Calculated properties

| Compound | Space group | Method | Remark | Result |
|---|---|---|---|---|
| Ti2Ni3 | #12 | r2SCAN meta-GGA | - | lowest optical-branch frequency at the BZ center (negative for an imaginary mode) 155.5 cm⁻¹ |
| Pb3Ta2O8 | #166 | HSE06 hybrid DFT | - | formation energy from the elements -1.98 eV per atom |
| Au3Ni | P63/mmc | r2SCAN+rVV10 | - | density of electronic states g(E) within roughly 0.2 eV on either side of the Fermi level 0.558 states/eV per atom |
| TaFePtPd | #119 | PET-OMat-S (machine-learned potential) | without LO-TO splitting | ω_max(Γ) 187 cm⁻¹ |